First-principles data

## isolated Ta adatom on Rh(111)
PBEsol results
closest Rh separation at the diffusion saddle point (lowest-barrier hop): 2.26 Å
vertical distance above the clean surface's outermost atom at the saddle of the minimum-barrier hop: 1.71 Å
net Bader charge at the saddle point of the lowest-energy hopping path: 1.03 e
unsigned Hirshfeld spin moment of the adatom in the transition state for the easiest hop: 0.00 Bohr magnetons